Simulation summary

Ta at the Σ3 (111)[1-10] symmetric tilt grain boundary (coherent twin) in fcc Ir, 1.3 solute atoms per nm²; RPBE (remark: the same calculation in r2SCAN missed its lab check); minimum segregation energy over all sites, relative to the most stable bulk Ir site (negative if bound) -0.10 eV